DFT results

With r²SCAN+rVV10, we obtain for NiPtF6 (space group R-3) ((10-10) in-plane biaxial strain of +0.75%) a theoretical band-gap energy of 2.18 eV. Calculations on ordered Mg0.4Cd0.2Hg0.2Zn0.2S (space group Cm) with PBE0+SOC yield a theoretical band-gap energy of 3.20 eV.